Computed values

HSE06 with r2SCAN's spin-orbit shift predicts that SnS2 on BiOI has a computed bandgap of BiOI of 2.015 eV and a computed bandgap of SnS2 of 2.457 eV.
HSE06 with r2SCAN's spin-orbit shift gives a PtO2/SnSb2Te4 heterobilayer a computed bandgap of SnSb2Te4 of 0.585 eV and a computed bandgap of PtO2 of 3.429 eV.
HSE06 with r2SCAN's spin-orbit shift predicts that a MoSe2/HfS2 heterobilayer has a computed bandgap of HfS2 of 2.007 eV and a computed bandgap of MoSe2 of 1.795 eV.
HSE06 with r2SCAN's spin-orbit shift gives a MoSTe/HfSeS heterobilayer (remark: unreliable, as it has next to no gap) a computed bandgap of HfSeS of 1.411 eV and a computed bandgap of MoSTe of 1.490 eV.
HSE06 with r2SCAN's spin-orbit shift gives a WSTe/MoxW1−xS2 (x = 0.5) heterobilayer a computed bandgap of Mo0.5W0.5S2 of 2.051 eV and a computed bandgap of WSTe of 1.649 eV.
HSE06 with r2SCAN's spin-orbit shift gives ZrNCl on phosphorene a computed bandgap of phosphorene of 1.554 eV and a computed bandgap of ZrNCl of 2.881 eV.
HSE06 with r2SCAN's spin-orbit shift predicts that SnSe on SnSe2 (remark: unreliable, as it has next to no gap) has a computed bandgap of SnSe2 of 1.452 eV and a computed bandgap of SnSe of 1.510 eV.
HSE06 with r2SCAN's spin-orbit shift predicts that a Sb2Te2Se/MoS2 heterobilayer has a computed bandgap of MoS2 of 2.074 eV and a computed bandgap of Sb2Te2Se of 0.762 eV.
HSE06 with r2SCAN's spin-orbit shift gives a WTe2/PtS2 heterobilayer a computed bandgap of PtS2 of 2.621 eV and a computed bandgap of WTe2 of 1.139 eV.